Computed values

crystal & symmetry & system & functional & remark & result \\
\hline
HfTi$_3$O$_8$ & P2 & neutral interstitial lithium, 24 atoms per supercell & GGA-PBE & doubtful & net spin magnetic moment per cell 1.001 μ_B; maximum spin magnetic moment on a single atom 0.246 μ_B \\
In$_2$Ga$_2$AsSb$_3$ & Amm2 & - & HSE06 & doubtful: the step to a band edge, which was taken from another method's bands, may not hold here & calculated band gap 0.0 eV \\